Calculated properties

Crystal & Symmetry & Case & Functional & Remark & Result \\
\hline
w-AlN & - & defect pair of Ge incorporated on the Al sublattice and Zn incorporated on the Al sublattice, energetically preferred configuration in each charge state & HSE & not checked against measurements & minimum principal component of the elastic dipole tensor for q = 0 (positive = expansive) 4.9 eV; middle principal value of the elastic dipole tensor P_ij at q = 0 (positive = expands the crystal) 5.4 eV; largest eigenvalue of the defect force-dipole tensor at charge 0 (positive when the defect expands the lattice) 6.4 eV \\
H3PO4-mediated Si–N bond scission in the SiCN model cluster SiF3-NHSi(CH3)3 in water & - & 3 added explicit waters, c(etchant) = 1 mol/L, along the associative path & ωB97M-V/C-PCM//B3LYP-D4 & this method missed its lab check & free energy ΔG of the fourth reaction intermediate referenced to infinitely separated reactants (adduct, 25 °C) -28.4 kJ mol⁻¹; ΔG_PC relative to isolated reactants (T = 25 °C) -61.1 kJ mol⁻¹ \\
alpha-quartz SiO2 & P3221 & C on Si's site next to F on O's site, net spin 1 μB at charge 0 and 0 μB at charge -1, in a metastable form at charge -1 & r²SCAN & it has rearranged away from the named sites; this method missed its lab check & charge-state transition level (1-/0) referenced to the VBM 5.57 eV; charge-state transition level (1-/0) under the CBM 1.04 eV \\
rutile TiO2 & P42/mnm & Ru on Ti's site, net spin 3 μB at charge +1 and 2 μB at charge 0, in a metastable form at charge +1 & HISS & depends on the cell's size; from an extrapolated curve; such barriers missed their lab check, and real ones can be far lower & classical barrier for electron capture at charge state +1 (configuration-coordinate diagram) 0.55 eV \\
Si vacancy with 4 N in place of 4 C beside it near the interface of SiO2 on the polar faces of 4H-SiC & - & 4H-SiC(0001) Si-face/SiO2, interface no. 1, 3.2 Å on the semiconductor side & HSE & one site in one model & net spin magnetic moment in charge state 0 0.00 Bohr magnetons \\
amorphous In-Ga-Zn-O (In:Ga:Zn = 1:4:1) & - & O atom (bonded to 1 In, 1 Ga and 1 Zn; to 1 In and 2 Ga without the defect; 3.16 Å from the defect) at interstitial H (charge -1; as a hydroxyl; nearest metals In at 2.4 Å, Ga at 2.5 Å, Ga at 2.7 Å, In at 2.8 Å and In at 2.8 Å) & r²SCAN & not checked against measurements; a learned potential made the glass; metals trap two of the electrons, and in HSE06 such forms are almost never as stable as charge +1; includes a lasting rearrangement of the glass; without the cell's charged background, about 0.2 eV higher per unit of positive charge; with the core hole its sign may differ & initial-state O 1s core-level shift (CLS) from the mean O binding energy in the defect-free film -0.04 eV; initial-state ΔBE(O 1s) vs. the same atom without the defect -0.24 eV \\
elementary step cyclo[CH(SiI)CHCHCHCH]* → cyclo[CH(Si)CHCHCHCH]* + I* on NiSi(010) with mixed Ni/Si termination (lattice setting b < a < c) & - & - & rev-vdW-DF2 & this method missed its lab check; the saddle has no imaginary mode on a rigid slab & activation barrier relative to the adsorbed reactant 0.26 eV \\
nonpolar Pbcn phase of Hf0.5Zr0.5O2 with 6.25% cation-site Al and 3.12% anion-site F substitution & - & fully relaxed, single Hf15Zr15Al2O62F2 SQS & HSE06 on r²SCAN+rVV10 geometries & not checked against measurements & highest occupied energy level vs. that of the polar Pca2_1 polymorph, aligned on the anions -0.23 eV; conduction band minimum relative to that of the polar Pca21 phase (aligned at the anions) 0.18 eV \\
SiOₓ glass (x = 1.5, simulated as Si44O66) & - & reaction Si-Si + H2 → Si-H + H-Si of one molecule with one Si-Si bond, typical single bond, r = 2.34 Å, attacked Si (2 O, 2 Si), leaving Si (4 Si, at 96°, 97° and 104° to the bond) & r²SCAN+rVV10 & barely checked against measurements; the glass is a bond-switching model; other bonds change too; probably about 0.2 eV too low, to judge by coupled cluster on molecules & transition state energy E_TS (referenced to the free gas and pristine glass) 2.29 eV; E_a (from the molecule's lowest state next to the bond) 1.95 eV \\
transfer of one hydrogen atom from CH3OH* to the surface, leaving CH2OH*, on Ru(0001) initially covered with 1.3 Cp rings/nm² & - & periodic surface cell of 1.59 square nanometres & r²SCAN+rVV10//rev-vdW-DF2 & the same calculation in rev-vdW-DF2 missed its lab check on clean surfaces' barriers & activation barrier relative to the adsorbed reactant 0.68 eV; reverse activation barrier from the separately adsorbed products 1.03 eV \\
C & Fd-3m, #227 & Ni substitutional, charge -2, spin 1, about C3v symmetry, nucleus: C with 4 C at 1.48 to 1.56 Å, 2.51 Å from the atom with the most spin, mean of 3 alike & r²SCAN on HSE06 geometries & in a test radical the isotropic part was over 25% off the all-electron value & carbon-13 contact hyperfine coupling 7.17 MHz; ¹³C anisotropic hyperfine parameter b (A∥ = a + 2b) 1.06 MHz \\
anatase polymorph of TiO2 with 1 Er and 1 Ta incorporated substitutionally at Ti sites for every 16 formula units & - & energetically preferred among sampled configurations, mechanically free, P1 structure, axes a ≤ b of the anatase parent cell & GGA-PBEsol & not checked against measurements; the cell is polar, so this may be a frozen ferroelectric's response; includes local shifts around the defects & ionic contribution to the polarization based on formal charges 2.1 μC/cm² \\
PtAl2 & Fm-3m & La migration by the vacancy mechanism, on Al's site, paired with a vacancy of Al & r²SCAN & not checked against measurements; activation energies built on it missed their lab check & migration energy for three-dimensional diffusion 1.47 eV \\
rhombohedral Bi2Te3 & R-3m, #166 & Sn incorporated on the Bi sublattice, chemical potentials referenced to the elemental phases & HSE & not checked against measurements & defect formation energy at mid-gap 0.14 eV; lowest-formation-energy charge state at midgap -1 e; formation energy at the VBM for charge state 0 0.36 eV; formation energy at the VBM for charge state -1 0.57 eV \\
cubic GaAs & - & defect pair of Si incorporated on the Ga sublattice and a H interstitial, charge +1, spin 1/2, about C3v symmetry, nucleus: As with 4 Ga at 2.44 to 2.45 Å, 8.5 Å from the atom with the most spin, mean of 3 alike & DD-PBE0 on HSE06 geometries & this charge is never the stable one; the isotropic part lacks core polarization & ⁷⁵As isotropic hfcc 16.4 MHz; b(⁷⁵As) (anisotropic hf term, A∥ = a + 2b) 2.50 MHz \\
In-Zn-O in the amorphous phase (In:Zn at. ratio 5:1) & - & O atom (bonded to 1 In and 2 Zn; 1.98 Å from the defect) at interstitial H (charge +1; as a hydroxyl; nearest metals Zn at 2.5 Å, In at 2.6 Å, In at 2.7 Å, In at 2.9 Å and In at 3.1 Å) & r²SCAN & not checked against measurements; a learned potential made the glass; without the cell's charged background, about 0.2 eV higher per unit of positive charge; with the core hole its sign may differ & initial-state O 1s core-level shift (CLS) from the mean O binding energy in the defect-free film -0.32 eV; initial-state ΔBE(O 1s) vs. the same atom without the defect -0.02 eV \\